Relaxed structures from a DFT study of the reaction Ga(CH3)2* + H* → GaCH3* + CH4(g) (elimination from an adsorbed fragment; the group's CH3 leaves with the other site's H) at two bonded surface atoms (Ge-Ga(CH3)2 and Ge-H) on otherwise H-covered Ge(110)

They can include metastable forms and reference structures, such as a clean host or a free molecule. Learned potentials proposed many of the starting structures, and made any amorphous part.

A slab (C2GaGe60H29), relaxed in r2SCAN+rVV10 with the first 24 atoms held:
92
Lattice="12.0007 0 0 0 11.3144 0 0 0 27.5" pbc="T T F"
H 0 0.889 6
H 4 0.889 6
H 8.001 0.889 6
H 2 3.354 6
H 6 3.354 6
H 10.001 3.354 6
H 0 6.546 6
H 4 6.546 6
H 8.001 6.546 6
H 2 9.011 6
H 6 9.011 6
H 10.001 9.011 6
Ge 0 0 7.257
Ge 4 0 7.257
Ge 8.001 0 7.257
Ge 2 4.243 7.257
Ge 6 4.243 7.257
Ge 10.001 4.243 7.257
Ge 0 5.657 7.257
Ge 4 5.657 7.257
Ge 8.001 5.657 7.257
Ge 2 9.9 7.257
Ge 6 9.9 7.257
Ge 10.001 9.9 7.257
Ge 0.001 1.417 9.236
Ge 3.999 1.417 9.235
Ge 7.999 1.416 9.237
Ge 2 2.83 9.237
Ge 5.999 2.829 9.236
Ge 10 2.827 9.236
Ge -0.001 7.073 9.235
Ge 4 7.069 9.246
Ge 8 7.075 9.233
Ge 2.001 8.482 9.235
Ge 5.998 8.483 9.235
Ge 10.001 8.485 9.235
Ge 0.003 0 11.227
Ge 3.999 0.002 11.225
Ge 1.999 4.245 11.229
Ge 6 4.245 11.226
Ge 9.998 4.244 11.225
Ge 7.999 5.661 11.222
Ge 11.999 5.66 11.227
Ge 2.002 9.897 11.224
Ge 5.997 9.898 11.226
Ge 10.002 9.901 11.226
Ge 7.999 11.311 11.227
Ge 3.999 5.66 11.251
Ge 0.001 1.42 13.216
Ge 4 1.429 13.208
Ge 7.997 1.41 13.219
Ge 2 2.839 13.226
Ge 6.004 2.832 13.217
Ge 9.997 2.823 13.214
Ge 8 7.072 13.216
Ge 11.998 7.074 13.22
Ge 2 8.486 13.219
Ge 5.996 8.482 13.218
Ge 9.999 8.487 13.218
Ge 3.997 7.068 13.262
Ge 3.995 0.003 15.177
Ge 2.028 4.283 15.192
Ge 5.978 4.272 15.178
Ge 9.999 4.254 15.181
Ge 0 5.635 15.184
Ge 7.998 5.635 15.178
Ge 1.997 9.934 15.175
Ge 5.989 9.926 15.179
Ge 9.999 9.914 15.193
Ge 8 11.299 15.198
Ge 11.992 11.309 15.189
Ge 4.01 5.713 15.305
H 3.998 0.891 16.438
H 11.992 0.891 16.442
H 1.994 3.376 16.442
H 6.013 3.366 16.429
H 9.997 3.36 16.437
H 8.023 6.546 16.42
H 11.964 6.54 16.431
H 2.015 9.044 16.432
H 5.951 9.024 16.437
H 10.007 9.02 16.448
H 7.995 0.882 16.451
Ga 4.095 6.692 17.548
H 1.586 7.284 17.91
H 6.385 5.72 18.232
H 6.388 7.475 18.357
C 5.788 6.58 18.536
C 2.486 7.247 18.518
H 2.651 8.225 18.975
H 2.335 6.53 19.332
H 5.583 6.516 19.607

A slab (CGaGe60H25), relaxed in r2SCAN+rVV10 with the first 24 atoms held:
87
Lattice="12.0007 0 0 0 11.3144 0 0 0 27.5" pbc="T T F"
H 0 0.889 6
H 4 0.889 6
H 8.001 0.889 6
H 2 3.354 6
H 6 3.354 6
H 10.001 3.354 6
H 0 6.546 6
H 4 6.546 6
H 8.001 6.546 6
H 2 9.011 6
H 6 9.011 6
H 10.001 9.011 6
Ge 0 0 7.257
Ge 4 0 7.257
Ge 8.001 0 7.257
Ge 2 4.243 7.257
Ge 6 4.243 7.257
Ge 10.001 4.243 7.257
Ge 0 5.657 7.257
Ge 4 5.657 7.257
Ge 8.001 5.657 7.257
Ge 2 9.9 7.257
Ge 6 9.9 7.257
Ge 10.001 9.9 7.257
Ge -0.001 1.419 9.238
Ge 3.997 1.425 9.227
Ge 8.006 1.417 9.24
Ge 1.994 2.83 9.245
Ge 6.007 2.823 9.236
Ge 10.003 2.828 9.24
Ge 4 7.07 9.227
Ge 8.011 7.069 9.242
Ge 11.991 7.065 9.244
Ge 1.996 8.48 9.226
Ge 6.003 8.48 9.227
Ge 10.003 8.498 9.247
Ge 3.996 0.034 11.23
Ge 6.012 4.23 11.232
Ge 3.989 5.611 11.179
Ge 8.016 5.637 11.227
Ge 11.999 5.64 11.233
Ge 1.995 9.93 11.189
Ge 5.999 9.931 11.191
Ge 10.009 9.922 11.244
Ge 0.006 0.035 11.255
Ge 8 0.022 11.251
Ge 1.983 4.21 11.263
Ge 10.008 4.2 11.262
Ge 3.992 7.045 13.128
Ge 1.997 8.447 13.112
Ge 5.991 8.445 13.114
Ge 3.957 1.5 13.2
Ge 0.005 7.027 13.238
Ge 8.014 7.07 13.201
Ge 10.022 8.466 13.205
Ge 0.065 1.424 13.286
Ge 7.97 1.407 13.285
Ge 10.01 2.796 13.297
Ge 5.984 2.874 13.274
Ge 1.999 2.969 13.39
Ge 3.999 0.02 15.122
Ge 2.068 9.867 15.075
Ge 5.933 9.87 15.07
Ge 10.041 4.304 15.219
Ge 5.962 4.386 15.221
Ge 0.116 5.605 15.225
Ge 3.874 5.706 15.165
Ge 8.024 5.675 15.193
Ge 10.008 9.841 15.213
Ge 0.017 11.221 15.244
Ge 7.991 11.209 15.243
Ge 2.017 4.061 15.67
H 2.385 8.819 16.266
H 5.617 8.822 16.261
H 4.004 0.805 16.447
H 8.027 6.611 16.424
H 11.956 6.597 16.409
H 0.08 0.744 16.535
H 7.92 0.74 16.531
H 9.983 3.416 16.481
H 5.931 3.495 16.482
H 10.002 8.935 16.458
Ga 4.006 7.55 16.768
C 4.006 8.259 18.589
H 4.006 9.348 18.576
H 3.115 7.902 19.109
H 4.895 7.902 19.112

A slab (CGaGe60H25), relaxed in r2SCAN+rVV10 with the first 24 atoms held:
87
Lattice="12.0007 0 0 0 11.3144 0 0 0 27.5" pbc="T T F"
H 0 0.889 6
H 4 0.889 6
H 8.001 0.889 6
H 2 3.354 6
H 6 3.354 6
H 10.001 3.354 6
H 0 6.546 6
H 4 6.546 6
H 8.001 6.546 6
H 2 9.011 6
H 6 9.011 6
H 10.001 9.011 6
Ge 0 0 7.257
Ge 4 0 7.257
Ge 8.001 0 7.257
Ge 2 4.243 7.257
Ge 6 4.243 7.257
Ge 10.001 4.243 7.257
Ge 0 5.657 7.257
Ge 4 5.657 7.257
Ge 8.001 5.657 7.257
Ge 2 9.9 7.257
Ge 6 9.9 7.257
Ge 10.001 9.9 7.257
Ge -0.001 1.418 9.238
Ge 3.997 1.425 9.227
Ge 8.006 1.417 9.24
Ge 1.994 2.83 9.245
Ge 6.006 2.823 9.236
Ge 10.002 2.828 9.24
Ge 4 7.07 9.227
Ge 8.01 7.069 9.242
Ge 11.991 7.066 9.244
Ge 1.995 8.479 9.226
Ge 6.003 8.481 9.228
Ge 10.003 8.498 9.247
Ge 3.996 0.032 11.229
Ge 6.012 4.231 11.232
Ge 3.989 5.611 11.18
Ge 8.015 5.637 11.227
Ge 11.998 5.641 11.232
Ge 1.995 9.929 11.189
Ge 5.998 9.929 11.193
Ge 10.008 9.92 11.245
Ge 0.005 0.033 11.254
Ge 8 0.021 11.252
Ge 1.982 4.211 11.262
Ge 10.008 4.201 11.261
Ge 3.991 7.045 13.13
Ge 1.997 8.447 13.113
Ge 5.99 8.446 13.118
Ge 3.957 1.5 13.197
Ge 0.004 7.026 13.239
Ge 8.013 7.07 13.202
Ge 10.021 8.465 13.207
Ge 0.064 1.421 13.285
Ge 7.971 1.406 13.286
Ge 10.009 2.795 13.294
Ge 5.984 2.872 13.273
Ge 1.997 2.966 13.387
Ge 4.001 0.023 15.121
Ge 2.072 9.867 15.076
Ge 5.932 9.869 15.076
Ge 10.039 4.302 15.216
Ge 5.959 4.383 15.22
Ge 0.115 5.602 15.224
Ge 3.87 5.701 15.161
Ge 8.021 5.672 15.193
Ge 10.008 9.842 15.214
Ge 0.018 11.22 15.245
Ge 7.989 11.21 15.244
Ge 2.015 4.056 15.665
H 2.408 8.814 16.266
H 5.613 8.826 16.269
H 4.003 0.808 16.445
H 8.026 6.606 16.424
H 11.955 6.592 16.409
H 0.081 0.747 16.534
H 7.922 0.744 16.529
H 9.982 3.411 16.476
H 5.93 3.493 16.482
H 10.001 8.935 16.459
Ga 3.992 7.542 16.77
C 4.011 8.213 18.607
H 4.013 9.302 18.617
H 3.124 7.847 19.128
H 4.904 7.843 19.113
